Simulation summary

Within rVV10, C10H4Cl2N4Se4 (space group P21/c) (on the lattice of C10H4Cl2N4S4) is found to have a hole mass (harmonic mean over directions) of 1.613 m_e. C7H8S (space group P21) ((010) plane strained biaxially by +3.6%, remaining dimensions unchanged) was studied in EV93 (remark: doubtful), where its hole mass (harmonic mean over directions) equals 6.075 m_e. Within r2SCAN, ScAl3N4 (space group R3m) (-2.25% biaxial strain in the (11-20) plane) is found to have a hole mass (harmonic mean over directions) of 1.083 m_e, an energy relative to the unstrained cell of 14.83 meV/atom and a mean in-plane stress, positive in tension of -9.089 GPa. Within AM05, Cd5ZnS3Se3 (space group P3m1) ((10-10) in-plane biaxial strain of -1.5%) is found to have a hole mass (harmonic mean over directions) of 0.290 m_e. ScGaO3 (scandium gallium oxide) (space group C2/c) was studied in SCAN+rVV10, where its hole mass (harmonic mean over directions) equals 2.281 m_e. C4H16Cl6N2Pt (space group Immm) (uniaxially strained by -0.8% along [100]) was studied in r²SCAN+rVV10 (remark: doubtful), where its hole mass (harmonic mean over directions) equals 4.662 m_e. Within PBEsol+D3(BJ), C5N4 (space group R3c) (+2% biaxial strain in the (11-20) plane) (remark: doubtful) is found to have a hole mass (harmonic mean over directions) of 3.478 m_e. SrO6Br2 (space group C2/c) (same cell size and shape as BaO6Br2) was studied in TPSS, where its hole mass (harmonic mean over directions) equals 4.153 m_e. Within PBEsol, Sr3In2O6 (strontium indium oxide) (space group I4/mmm) is found to have a hole mass (harmonic mean over directions) of 0.883 m_e. Within r²SCAN+D3(BJ), XeC2O4F2 (space group C2/m) (-4.5% biaxial strain in the (100) plane) (remark: doubtful) is found to have a hole mass (harmonic mean over directions) of 4.040 m_e. BiY2FeO6 (bismuth yttrium iron oxide) (space group R3) was studied in r²SCAN+rVV10 (remark: not the ground state), where its hole mass (harmonic mean over directions) equals 1.693 m_e and its largest spin moment on one atom equals 4.005 μB. MgK2SiTeSe3 (space group Cm) was studied in r2SCAN (remark: doubtful), where its hole mass (harmonic mean over directions) equals 0.793 m_e. Cd2HfTiO6 (cadmium hafnium titanium oxide) (space group R3) (uniaxially strained by -3% along [0001]) was studied in PBEsol (remark: doubtful), where its hole mass (harmonic mean over directions) equals 1.402 m_e. InSeO3Cl (space group P21/m) was studied in r2SCAN (remark: doubtful), where its hole mass (harmonic mean over directions) equals 4.305 m_e. Within LDA, Cu3AgCd2Si2S4Te4 (space group C2) (remark: doubtful: the gap is so narrow that the bands may be inverted) is found to have a hole mass (harmonic mean over directions) of 0.468 m_e. Ca2SiS4 (space group P21/m) (same cell size and shape as Sr2SiS4) was studied in MS-B86bl (remark: doubtful), where its hole mass (harmonic mean over directions) equals 1.122 m_e.